[RPBE] Zn at the Σ11 (113)[1-10] symmetric tilt grain boundary in fcc Ir, one solute atom per 0.86 nm² (remark: the same calculation in r2SCAN missed its lab check): E_seg at the most favorable segregation site, relative to a substitutional site in bulk Ir (negative if bound) = -0.23 eV